HSE gives a vacancy of Hf in HfO2 [Pca21] (net spin 1 μB at charge -3 and 0 μB at charge -4, in a metastable form at charge -4) (remark: one charge is never the lowest (negative U); such energies were too low in their lab check) a vertical optical emission energy, conduction band to defect, charge -3 before capture of 2.49 eV, a vertical defect-to-conduction-band transition energy, initial charge -4 of 5.55 eV, a vertical emission energy for radiative capture of a hole by the defect in charge state -4 of 0.54 eV and a vertical photoionization energy for hole emission from charge state -3 of 3.60 eV.